{"formula": "ordered Mg0.25Zn0.75Se", "sg": "P-43m", "case": "Ge-for-Mg substitution, ordered alloy", "xc": "HSE06", "distance from the Ge atom to its nearest neighbour, Se (charge +2) [Å]": 2.39, "displacement of the Ge atom from the lattice site (charge +2) [Å]": 0.02, "distance from the Ge atom to its nearest neighbour, Se (charge +1) [Å]": 2.54, "displacement of the Ge atom from the lattice site (charge +1) [Å]": 0.00, "distance from the Ge atom to its nearest neighbour, Se (charge 0) [Å]": 2.66, "displacement of the Ge atom from the lattice site (charge 0) [Å]": 0.01}